We ran rev-vdW-DF2//r²SCAN+rVV10 on Mo(CO)6 adsorption complex on hydroxylated rutile SnO2(110) (4.7 terminal OH/nm², 4.7 bridging OH/nm²) (coverage 0.78 × 10¹⁴ cm⁻², molecular state) (remark: not checked against measurements; depends on the slab's thickness) and found that its binding energy to the surface (negative if bound) is -0.33 eV.

When an O atom (neighbours Zn at 2.04 Å (which has 4 O), In at 2.06 Å (5 O), In at 2.25 Å (5 O), Zn at 2.27 Å (4 O); 2.63 Å from the defect) at interstitial H (charge -1; as H on metal; nearest metals Ga at 1.7 Å, Zn at 1.7 Å, In at 3.0 Å, Ga at 3.0 Å and In at 3.2 Å) in non-crystalline In–Ga–Zn oxide with [In]:[Ga]:[Zn] = 2:2:1 is calculated with LAK ΔSCF on r²SCAN geometries (remark: not checked against measurements; a learned potential made the glass; usually not the lowest form at this charge; includes a lasting rearrangement of the glass; without the cell's charged background, about 0.2 eV higher per unit of positive charge), the O 1s core-level binding energy shift relative to the O average in the defect-free film is -0.31 eV.

We ran LDA on PBEsol geometries on a-Ir80O20 (rapidly cooled from the liquid state) (remark: its elements have begun to separate, so it may depend on the cell's size; a learned potential made the glass) and found that its DOS at the Fermi level is 0.95 states/(eV atom).

We ran r²SCAN-D4//ωB97X-D3(BJ) on gaseous OsOCl (name: chlorooxoosmium) (remark: not checked against measurements; a ground state's spin is unsure) and found that its IE_ad is 9.16 eV.